Computed values

Task: estimate the DFT-HSE06 result for an yttrium–tantalum defect pair (YZr–TaZr) in monoclinic zirconium(IV) oxide (charge -1, spin 1/2, about C1 symmetry, nucleus: Zr with 7 O at 2.05 to 2.28 Å, 3.43 Å from the atom with the most spin).
Answer: atomic spin population (Voronoi partitioning) 0.012 electrons, integrated s spin density inside the atomic PAW sphere 0.003 electrons and d-projected spin magnetization within the atom's PAW sphere 0.009 electrons

Task: estimate the rev-vdW-DF2 result for a bilayer of α-In2Se3-type In2S3 (fourfold side up) on α-In2Se3-type In2S3 (fourfold side down) sliding from AbBcA BcAaB to AbBcA CaBbC stacking (stacking order: bottom → top, anions: uppercase) (remark: not checked against measurements).
Answer: peak interlayer shear stress (out of AbBcA BcAaB stacking) 416 MPa

Task: estimate the HSE06 ΔSCF on r2SCAN+rVV10 geometries result for a Hf atom (bonded to 4 O, and to 2 O of the surface) of intact adsorbed Hf(OtBu)4 on hydroxylated m-HfO2(-111) slab with 2.3 singly coordinated and 2.3 bridge-bonded OH groups per nm² of surface (adsorbed at a surface density of 0.57 × 10¹⁴ per cm²) (remark: not checked against measurements; less sure for a transition metal in a compound).
Answer: core-level Hf 4f7/2 binding-energy shift (relative to Hf bonded to 4 O in gaseous Hf(OtBu)4) 0.29 eV

Q: What does HSE06 on r2SCAN+rVV10 geometries give for zinc-blende-type GaN alloyed with Be and Si at cation fractions of 12.5% and 12.5%, respectively (fully relaxed Ga36Be6Si6N48 supercell, one special quasi-random structure) (remark: this method missed its lab check)?
A: The calculated band gap (counting any defect levels) is 3.5 eV.

Task: estimate the RPBE//r2SCAN+rVV10 result for the reaction N-H* + Sb(NMe2)3 → N-Sb(NMe2)2* + HNMe2 (first ligand exchange) on β-Si3N4(0001), surface coverage 6.0 NH2 nm⁻² and 6.0 NH nm⁻² (slab model with a 1.50 nm² lateral cell) (remark: not checked against measurements).
Answer: adsorption energy before reaction (negative if bound) 0.57 eV, reaction energy from separated reactants to separated products 0.22 eV, ΔE_rxn from the separated reactants to the separated products, at the most favourable site found 0.13 eV and E(adsorbed products) − E(separated reactants), before desorption 1.34 eV

Task: estimate the r2SCAN ΔSCF on r2SCAN+rVV10 geometries result for a Cl atom (bonded to Mo, and to Ti of the surface; one of 3 alike) of intact adsorbed MoOCl4 on pristine (001) facet of C54-type TiSi2 (adsorbed at a surface density of 0.64 × 10¹⁴ per cm²) (remark: not checked against measurements; the thin slab distorts; the surface is metastable, as it has a lower form; partly dissociated, with a bond stretched by over 18%; at best metastable, as a reacted form is lower).
Answer: BE(Cl 2p3/2) + Φ(adsorbate-free surface) − BE(Cl 2p3/2, Cl bonded to Mo in MoOCl4 gas) -3.56 eV, Cl 2p3/2 BE shift, initial-state part (adsorbate-free surface WF added, reference: Cl bonded to Mo in gas-phase MoOCl4) -1.35 eV and Cl 2p3/2 BE shift due to final-state effects, referenced to Cl bound to Mo in MoOCl4 vapor (WF of the adsorbate-free surface added to the BE) -2.21 eV

Task: estimate the r2SCAN with HSE06 band edges result for S on F's site in α-AlF3 in R-3c (remark: this method missed its lab check).
Answer: lower limit of the stable charge states -1 e

Task: estimate the DD-r2SCAN result for lithium on the beryllium site (LiBe) in wurtzite beryllium monoxide in No. 186 (overall spin moment 2 μB when the defect charge is +1, 1 μB when it is 0) (remark: such values missed their lab check).
Answer: effective harmonic phonon energy of the q = +1 potential energy curve in the +1/0 configuration coordinate diagram 87 meV, Franck–Condon energy E_FC in final charge state 0, from the ground-state geometry of initial charge state +1 1.60 eV, Huang–Rhys factor S for relaxation in charge state 0 from the geometry of charge state +1 15, effective harmonic phonon energy of the q = 0 potential energy curve in the +1/0 configuration coordinate diagram 99 meV and PL FWHM (0 K, electron capture, initial charge +1) 0.91 eV

Q: What does rev-vdW-DF2 give for the band of the bend of OH bonded to two Al (the 4th highest in wavenumber of 4 such; one mode per cell) at the reacting site after the step O-H* + MoCl5 → O-MoCl4* + HCl on hydroxyl-covered (0001) face of alpha-Al2O3 with 15.3 bridged OH groups/nm² (computational cell 1.4 nm² in area) (remark: not checked against measurements; the product may have lower forms)?
A: The infrared intensity per cell for polarization perpendicular to the surface is 20 km/mol.

Q: What does DFT-PBEsol give for vanadium(III) nitride (VN) in No. 225 (tensile axis ∥ [110], all other σ_ij = 0) (remark: in r2SCAN the structure is unstable, or nearly so, even before it's strained)?
A: The σ_true (tension, ε = 15%) is 34.7 GPa, the σ_true (tension, ε = 17.5%) is 40.4 GPa, the σ_true (tension, ε = 20%) is 45.5 GPa, the σ_true (tension, ε = 22.5%) is 49.5 GPa, the σ_true (tension, ε = 25%) is 52.9 GPa and the σ_true (tension, ε = 27.5%) is 55.2 GPa.

Q: What does r2SCAN+rVV10 give for the reaction Si-H* + SiH3(NMe2) → Si-SiH3* + HNMe2 (ligand exchange on a hydrogen-ended surface) on dimerized silicon (100)-(2×1) with one Si–H bond per dimer atom (simulation box cross-sectional area: 1.18 nm2)?
A: The Δμ_⊥ per cell (TS minus unreacted surface, positive toward vacuum) is 0.91 e Å, the Hirshfeld charge at the TS geometry of the H atom taking part in the reaction is 0.07 e, the Hirshfeld charge at the TS geometry of the N atom taking part in the reaction is -0.05 e and the Δμ_z per cell (z outward, surface after the step minus surface before, any gaseous product removed) is 0.00 e Å.

Task: estimate the RPBE on r2SCAN geometries result for potassium on the iridium site (KIr) in iridium(IV) oxide (IrO2) in No. 136 (element-rich limits at μ_i = μ_i(pure element) or where a vacancy formation energy reaches zero, other compounds neglected) (remark: not checked against measurements).
Answer: defect formation energy of dissolved K, Ir-rich chemical potentials, bulk K reference 2.08 eV and defect formation energy of dissolved K, O-rich chemical potentials, bulk K reference 0.25 eV